DFT results

We ran DFT-r2SCAN on AlGaNb₂O₈ (aluminum gallium niobium oxide) [Cm] (+0.5% strain applied along the [001] axis) (remark: doubtful) and found that its me* is 1.45 mₑ.
We ran DFT-PBEsol on Mg2Cd5STe6 [Cm] (+1% uniaxial strain along [010]) and found that its me* is 0.10 mₑ.
We ran DFT-PBEsol on Ca2 Ge3 O8 [C2/m] and found that its me* is 0.38 mₑ.
We ran HSE06+D3 on C₃₄H₄₄ [P-1] (remark: doubtful) and found that its me* is 4.40 mₑ.
When As4 Mg2 Si1 Sn1 [I-4] (under biaxial strain of +2% in the (100) plane) is calculated with DFT (LDA), the me* is 0.09 mₑ.
When La4Ti3O12 [R-3] (+1.6% biaxial strain in the (0001) plane) is calculated with DFT-PBEsol (remark: doubtful), the me* is 2.15 mₑ.
When AuTlI4 [C2/m] is calculated with DFT-HSE06, the me* is 0.37 mₑ.
We ran DFT-PBEsol on RbKH2S2O6 [P1] (+3% uniaxial strain along [001], other dimensions held) and found that its me* is 1.43 mₑ.
When NaHg₂GaS₄ (sodium mercury gallium sulfide) [I-42m] (under biaxial strain of +1.5% in the (001) plane) is calculated with DFT-PBEsol, the me* is 0.11 mₑ.
When Al2 Ca1 In2 Sr1 Te8 [P422] is calculated with mBJ, the me* is 0.25 mₑ.
When CsCuBr₂ (cesium copper bromide) [P4/nmm] is calculated with DFT-HSE06, the me* is 0.27 mₑ.
We ran HSE06+D3 on CH4N2Se [P21212] and found that its me* is 1.21 mₑ.
When Na₂AgBiS₄ (sodium silver bismuth sulfide) [P4/n] (ordered, space group P-4, 33% unlike pairs) is calculated with mBJ (remark: doubtful), the me* is 0.74 mₑ.
We ran SCAN on SrO (strontium oxide) [Pm-3m] and found that its me* is 0.52 mₑ. When SrO (Fm-3m) is measured, the electron mass is 0.77 m_e (polaron, Hall mobility).
We ran DFT-PBEsol on La2 O9 Si1 Zr2 [C2/m] and found that its me* is 1.18 mₑ.
When Ca2ScAgS4 [P2/m] (+1.2% uniaxial strain along [100]) is calculated with DFT-PBEsol (remark: doubtful), the me* is 0.54 mₑ.